Calculated properties

| Formula | Space group | System | Method | Result |
|---|---|---|---|---|
| CuPSe | Pmn2_1 | - | r2SCAN-L | density of states within about 0.2 eV of the Fermi level 0.417 states/eV per atom |
| Hf4AsSnN2 | P-6m2 | - | HSE | density of states within about 0.2 eV of the Fermi level 0.234 states/eV per atom |
| Fe3MoSi2 | P4/mmm | uniaxial ε_[001] = +1.6%, ε⊥ = 0 | LDA | density of states within about 0.2 eV of the Fermi level 0.605 states/eV per atom; energy relative to the unstrained cell 3.857 meV/atom; uniaxial stress, positive in tension 6.893 GPa |
| CdCa4Ba | P4/mmm | (001)-plane biaxial strain: +3% | r²SCAN | density of states within about 0.2 eV of the Fermi level 0.964 states/eV per atom; mean in-plane stress, positive in tension 0.686 GPa |